Computed values

gaseous MoF5(OH) by PBE0-D3(BJ) => shortest Mo-F distance (centre to ligand) 1.828 Å, longest Mo-F distance (centre to ligand) 1.843 Å, Mo-O distance (centre to ligand) 1.825 Å, intrinsic atomic orbital charge on the central Mo 2.28 e, Bader charge on the central Mo 3.25 e
gaseous MoF5(NHtBu)⁺, doublet, cation of: (tert-butylamido)pentafluoromolybdenum by ωB97X-D3(BJ) (remark: the ion is at best metastable) => shortest Mo-F distance (center to ligand) 1.782 Å, longest Mo-F distance (center to ligand) 1.803 Å, Mo-N distance 2.157 Å, smallest F-Mo-F angle 88 degrees, largest F-Mo-F angle 166 degrees, smallest F-Mo-N angle 81 degrees